Calculated properties

DLPNO-CCSD(T)/CBS//B3LYP-D4 plus ωB97M-V/SMD solvation gives the aqueous reaction that forms 2 mol of Ge(OH)4 from 1 mol each of H2O and Ge(OH)3(OGe(OH)3) (undissociated molecules at 1 mol/L in pure water, no explicit solvent) (remark: checked against only a few measurements) a Gibbs free energy change for the reaction at 25 °C of -6.5 kJ mol⁻¹. ωB97M-V/C-PCM//B3LYP-D4 gives the SiF2(NH2)2 + H2O reaction yielding NH3 + SiF2(OH)(NH2) in water (undissociated molecules at 1 mol/L in pure water, no explicit solvent) (remark: checked against only a few measurements) a Gibbs free energy change for the reaction at 25 °C of -43.6 kJ mol⁻¹.